Simulation summary

| crystal | space group | experiment | theory | ΔHf [eV per atom] |
|---|---|---|---|---|
| rhombohedral MgIn2Se2S2 | R-3m | - | DFT-r2SCAN | -1.00 |
| Ta2ICl | P-6 | - | r²SCAN+rVV10 | -0.35 |
| trigonal CsZnRh2Te6 | P-31m | - | DFT-r2SCAN | -0.46 |
| orthorhombic BaSiOSe2 | P212121 | - | DFT-PBE | -1.83 |
| hexagonal Hf2Be4O | P-6m2 | - | DFT-r2SCAN | -0.81 |
| vacancy-ordered double perovskite Cs2PtI6 | - | - | HSEsol | -0.95 |
| EuTe | P63/mmc | EuTe (rock-salt, Fm-3m): formation enthalpy -389.9 kJ/mol (298 K) | r²SCAN+D3 | -1.77 |
| trigonal KEuPt2P2 | P-3m1 | - | DFT-r2SCAN | -0.98 |